First-principles data

According to rev-vdW-DF2, the reaction Co(tmeda)Cl2(g) + 2 SiH(CH3)3(g) → Co(s) + tmeda(g) + 2 SiCl(CH3)3(g) + H2(g) (tmeda: tetramethylethylenediamine) (remark: this method missed its lab check, putting depositions too far uphill) has a reaction energy without zero-point or thermal corrections of -1.46 eV, a reaction Gibbs energy at 200 °C with all gaseous species at partial pressures of 1 bar of -2.10 eV, a reaction Gibbs energy at 300 °C with all gaseous species at partial pressures of 1 bar of -2.21 eV and a reaction Gibbs energy at 400 °C with all gaseous species at partial pressures of 1 bar of -2.32 eV.